Simulation summary

bare W(110) versus amorphous Si3N4 with 4.3 NH2 and 4.3 NH per nm², initial uptake of (diisopropylamino)silane after the inhibitor (dimethylamino)trimethylsilane (100 Pa; a layer with a one-molecule gap in each cell wherever it stays), precursor at 10 Pa by transition-state theory on r2SCAN+rVV10 (no better than guessing on published processes) (remark: this method missed its lab check on sticking probabilities; first steps on ideal surfaces, not a film's selectivity; one patch of a glass that a learned potential made; the slab has a lower form; this approach missed its lab check on selectivity; uptake on Si3N4 may be too low; uptake on W(110) may be too high) -> log10[uptake rate on W(110) / uptake rate on Si3N4] at 150 °C 12.6, log10[uptake rate on W(110) / uptake rate on Si3N4] at 250 °C 11.4, log10[uptake rate on W(110) / uptake rate on Si3N4] at 350 °C 10.6